Simulation summary

[r2SCAN] palladium germanide (Pd4Ge) [P-1, triclinic]: average QTAIM atomic volume of Pd = 15.6 Å3, average QTAIM atomic volume of Ge = 12.5 Å3